Computed values

Ba2LaAu (P4mm), (110) surface, 11.1 Å film by HSEsol+SOC => density of states within about 0.2 eV of the Fermi energy 1.008 states/eV per atom
Ta$_{2}$BP(11$\bar{2}$0) surface (P6$_{3}$/mmc, hexagonal), 6.6 Å thick by r2SCAN => density of states within about 0.2 eV of the Fermi energy 0.500 states/eV per atom
Pt$_{3}$Sn(0001) surface (P6$_{3}$/mmc, hexagonal), 9.2 Å thick by r2SCAN+D3(BJ)+SOC => density of states within about 0.2 eV of the Fermi energy 0.640 states/eV per atom
Ag$_{5}$Al, (11$\bar{2}$0) thin film, slab thickness ca. 9 Å, Miller indices {110} in the underlying cubic lattice, Pd substitution at the outermost Ag positions by HSE06 => density of states within about 0.2 eV of the Fermi energy 0.284 states/eV per atom
CaCoSb2 (P4/nmm), (101) surface, 7.8 Å film by vdW-DF => density of states within about 0.2 eV of the Fermi energy 0.977 states/eV per atom, spin polarisation of the electronic states near the Fermi level -11.67 %, largest on-site spin moment 1.151 Bohr magnetons
HfZr2Ga2 (P4/mbm), (100) surface, 7.2 Å film by r2SCAN => density of states within about 0.2 eV of the Fermi energy 1.285 states/eV per atom
1T-PdSe$_{2}$(11$\bar{2}$0) surface, 5.6 Å thick by HSE06 => density of states within about 0.2 eV of the Fermi energy 0.260 states/eV per atom
BaPt2Zn2 (I4/mmm), (100) surface, 10.8 Å film by AM05 (remark: doubtful) => density of states within about 0.2 eV of the Fermi energy 0.303 states/eV per atom
marcasite-type RuN$_{2}$(100) surface, 10.2 Å thick by r2SCAN => density of states within about 0.2 eV of the Fermi energy 0.465 states/eV per atom
Mn$_{2}$Zn$_{5}$(001) surface (C2/c, monoclinic), 10.2 Å thick by r2SCAN (remark: not the ground state) => density of states within about 0.2 eV of the Fermi energy 0.446 states/eV per atom, spin polarisation of the electronic states near the Fermi level -33.90 %, largest on-site spin moment 4.305 Bohr magnetons
Sc$_{3}$GaO(110) surface (Cmcm, orthorhombic), 12.7 Å thick by HISS => density of states within about 0.2 eV of the Fermi energy 0.458 states/eV per atom
Ir$_{5}$Rh$_{4}$(100) surface (I4/mmm, tetragonal), 4.0 Å thick by PBEsol => density of states within about 0.2 eV of the Fermi energy 1.858 states/eV per atom
CoAuAgSn$_{2}$(11$\bar{2}$0) surface (P3m1, trigonal), 6.5 Å thick by HSE03 => density of states within about 0.2 eV of the Fermi energy 0.380 states/eV per atom, spin polarisation of the electronic states near the Fermi level -8.92 %, largest on-site spin moment 1.966 Bohr magnetons
SrCo$_{2}$Ga$_{5}$(100) surface (Immm, orthorhombic), 4.0 Å thick by r2SCAN => density of states within about 0.2 eV of the Fermi energy 0.491 states/eV per atom
BaCuSn (P4/nmm, tetragonal) by BEEF-vdW => density of states within about 0.2 eV of the Fermi energy 0.643 states/eV per atom
Ni$_{2}$AlP(010) surface (P2$_{1}$/c, monoclinic), 8.2 Å thick by HISS => density of states within about 0.2 eV of the Fermi energy 0.246 states/eV per atom
TaAu$_{4}$(110) surface (I4/mmm, tetragonal), 4.1 Å thick by r2SCAN+D3(BJ) (remark: doubtful) => density of states within about 0.2 eV of the Fermi energy 0.678 states/eV per atom
La2AgSi2 (C2/m) by r2SCAN => density of states within about 0.2 eV of the Fermi energy 0.545 states/eV per atom
SrCa$_{4}$Au$_{2}$(100) surface (P2$_{1}$/m, monoclinic), 7.6 Å thick by PBEsol => density of states within about 0.2 eV of the Fermi energy 0.800 states/eV per atom
ordered InP$_{0.5}$Sb$_{0.5}$(010) surface (P2$_{1}$/m, monoclinic), 11.0 Å thick by HSE06 => density of states within about 0.2 eV of the Fermi energy 0.299 states/eV per atom
Pd$_{3}$CuIn$_{2}$(110) surface (P4/mmm, tetragonal), 9.2 Å thick by r2SCAN => density of states within about 0.2 eV of the Fermi energy 0.424 states/eV per atom
Sr$_{2}$NiCu(11$\bar{2}$0) surface (R3m, rhombohedral), 4.2 Å thick by PBEsol => density of states within about 0.2 eV of the Fermi energy 0.788 states/eV per atom
Au$_{3}$SnSb$_{2}$(100) surface (I4/mmm, tetragonal), 8.0 Å thick by r2SCAN (remark: doubtful) => density of states within about 0.2 eV of the Fermi energy 0.429 states/eV per atom
BaSnBi2, (001) film, about 9 Å thick (on the ordered crystal's own axes), with Sb for the outermost Bi by rev-vdW-DF2 => density of states within about 0.2 eV of the Fermi energy 0.630 states/eV per atom
V$_{2}$WSi$_{6}$(001) surface (C222, orthorhombic), 12.7 Å thick by r2SCAN+rVV10 => density of states within about 0.2 eV of the Fermi energy 0.484 states/eV per atom, spin polarisation of the electronic states near the Fermi level -12.01 %, largest on-site spin moment 1.408 Bohr magnetons
SrAu2Zn2 (I4/mmm), (100) surface, 4.2 Å film by r2SCAN => density of states within about 0.2 eV of the Fermi energy 0.386 states/eV per atom
Ti$_{6}$CN$_{3}$(100) surface (P2$_{1}$/m, monoclinic), 8.0 Å thick by SCAN+rVV10 => density of states within about 0.2 eV of the Fermi energy 0.495 states/eV per atom
BaMn$_{2}$C$_{2}$(101) surface (I4/mmm, tetragonal), 10.2 Å thick by optPBE-vdW => density of states within about 0.2 eV of the Fermi energy 0.686 states/eV per atom, spin polarisation of the electronic states near the Fermi level -17.29 %, largest on-site spin moment 1.475 Bohr magnetons
Pd$_{2}$Au$_{3}$Sn$_{2}$(100) surface (C2/m, monoclinic), 13.8 Å thick by vdW-DF3-opt2 => density of states within about 0.2 eV of the Fermi energy 0.269 states/eV per atom
Ni3GeSe4 (I-42m) by PBEsol => density of states within about 0.2 eV of the Fermi energy 0.701 states/eV per atom, G$_{Hill}$ 18.67 GPa, aggregate Young's modulus Y (VRH) 52.23 GPa, elastic stiffness coefficient c$_{11}$ 100.3 GPa, elastic stiffness coefficient c$_{12}$ 79.54 GPa, elastic stiffness coefficient c$_{13}$ 76.70 GPa
CaMg$_{2}$Ir(001) surface (Cmcm, orthorhombic), 12.0 Å thick by r2SCAN+SOC => density of states within about 0.2 eV of the Fermi energy 0.372 states/eV per atom
HfPdNiAl(11$\bar{2}$0) surface (P$\bar{6}$m2, hexagonal), 6.2 Å thick by PBEsol => density of states within about 0.2 eV of the Fermi energy 0.837 states/eV per atom